CuLaTeS (P2_1/c, no. 14) was studied in r2SCAN, where its electron effective mass equals 0.47 m_e.

Within r²SCAN+rVV10, CdNdFrSe3 (Cmcm, no. 63) is found to have an electron effective mass of 0.28 m_e.